Within BEEF-vdW, Al3InN2Sb2 in Cm is found to have a cell volume per atom of 21.3 Å³ per atom. Within PET-MAD-S 1.6 (machine-learned potential), NbTaTi2Ge2 in P-4m2 is found to have a cell volume per atom of 17.1 Å³ per atom. Within DFT-PBEsol, CdZrNi2 in P4/mmm is found to have an electron-phonon resistivity at 300 K of 29.1 uOhm cm. Within GLLB-SC, Sr2CAs2BrI in Cm (remark: doubtful) is found to have an electron band mass of 3.50 m_e. germanium disulfide in P3121 ((0001) biaxial strain, ε = -0.75%) was studied in hybrid DFT (HSE06), where its calculated band gap Eg equals 3.05 eV. Experiment gives unstrained GeS2 (amorphous) an optical gap of 3.2 eV (298 K, approximate). Within r2SCAN0+SOC, ZnMgO2 in I-42d is found to have a calculated band gap Eg of 4.82 eV. Measurements on Mg0.5Zn0.5O (alloy) find a band gap of 4.5 eV (film). Within HSE12s, Al2Ga2InAs5 in I-4m2 is found to have a calculated Eg^dir of 1.571 eV. FeAlB2O6 in R-3 was studied in DFT (LDA) (remark: not the ground state; doubtful), where its harmonic average of the effective mass of holes over crystal directions equals 2.524 m_e. AgLiAu6 in Cmmm (uniaxial strain ∥ [010]: +1.5%) was studied in DFT-PBEsol (remark: without LO-TO splitting), where its highest-frequency Γ mode without LO–TO splitting equals 290 cm-1. GeSi7 in Pmm2 was studied in GW (G0W0@HSE06), where its calculated band gap Eg equals 1.29 eV. Within hybrid DFT (HSE06), MgCdAs4 in P2221 (2 + 2 superlattice) is found to have a calculated band gap Eg of 1.44 eV. ZnNi2Nb in P4/mmm was studied in vdW-DF-cx, where its cell volume per atom equals 12.7 Å³ per atom.